Calculated properties

HSE gives Na6SrCaBi2O10 (C2) a calculated bandgap energy of 3.0 eV.
r²SCAN gives Zr6Sc3C8 (P-31m, trigonal) a calculated bandgap energy of 0.0 eV.